Simulation summary

## CaLaYPo4 in Cm
r²SCAN+rVV10 results
density: 6.83 g/cm³
energy above competing phases: 38 meV/atom
cohesive energy: 4.41 eV/atom

## rhombohedral Ti6Mo2Ge in R-3, (01-12) surface plane
r2SCAN results
surface energy: 2.00 J/m2